DFT results

At the TASK on r2SCAN geometries level, heavily doped Ge (Fd-3m) with Al substituting for 1.85% of the host atoms (8.1×10²⁰ cm⁻³) (periodic array of neutral dopants, at the undoped r2SCAN lattice, no spin-orbit coupling, conduction band edge taken at L) (remark: not checked against measurements; the band edge that is followed isn't the host's outermost in this method) shows a calculated band gap E_g of the undoped host of 0.785 eV.

At the HSE06 on r2SCAN geometries level, heavily doped Ge (Fd-3m) with Sb substituting for 1.85% of the host atoms (8.1×10²⁰ cm⁻³) (periodic array of neutral dopants, at the undoped r2SCAN lattice, no spin-orbit coupling, conduction band edge taken at L) (remark: not checked against measurements; the band edge that is followed isn't the host's outermost in this method) shows a calculated band gap E_g of the undoped host of 0.752 eV.

According to LAK on r2SCAN geometries, Si3Ge:Te (P-4m2, 12.5% of Ge sites, [Te] = 1.5×10²¹ cm⁻³) (ordered alloy, periodic array of neutral dopants, at the undoped r2SCAN lattice, no spin-orbit coupling) (remark: not checked against measurements) has a calculated band gap E_g of the undoped host of 0.929 eV.

According to r2SCAN, In2O3 (Ia-3) with Ga on 1.56% of the In sites (4.8×10²⁰ cm⁻³) (periodic array of neutral dopants, site beside 6 O, at the undoped r2SCAN lattice, site symmetry -3, no spin-orbit coupling) (remark: not checked against measurements) has a calculated band gap E_g of the undoped host of 1.647 eV.

At the r2SCAN level, heavily indium-doped 3C-SiC (F-43m) with 1.56% silicon-site substitution (7.6×10²⁰ cm⁻³) (periodic array of neutral dopants, at the undoped r2SCAN lattice, no spin-orbit coupling) (remark: not checked against measurements) shows a calculated band gap E_g of the undoped host of 1.720 eV.

At the TASK on r2SCAN geometries level, SnO2 (P42/mnm) heavily doped with Bi to 1.7×10²¹ cm⁻³ (6.25% substitution of Sn) (periodic array of neutral dopants, at the undoped r2SCAN lattice, no spin-orbit coupling) (remark: not checked against measurements) shows a calculated band gap E_g of the undoped host of 2.658 eV.

At the LAK on r2SCAN geometries level, heavily doped Si (Fd-3m) with Sb substituting for 1.85% of the host atoms (9.2×10²⁰ cm⁻³) (periodic array of neutral dopants, at the undoped r2SCAN lattice, no spin-orbit coupling) (remark: not checked against measurements) shows a calculated band gap E_g of the undoped host of 1.136 eV.

According to r2SCAN, InP (F-43m) with Bi replacing 3.12% of the P atoms (6.1×10²⁰ cm⁻³) (periodic array of neutral dopants, at the undoped r2SCAN+rVV10 lattice, no spin-orbit coupling) (remark: not checked against measurements) has a calculated band gap E_g of the undoped host of 1.076 eV and a calculated occupied–unoccupied gap of the doped cell on the sampled k-grid of 0.973 eV.